| Compound | Symmetry | Case | Theory | ΔH_sol(Hg) [eV] | Dissolution energy of mercury at saturation [eV] | Hg-induced volume change per dopant atom [Å3] |
|---|---|---|---|---|---|---|
| Ru3Si | #123 | Hg as a dilute alloying solute | r2SCAN | 1.13 | 1.13 | 6.5 |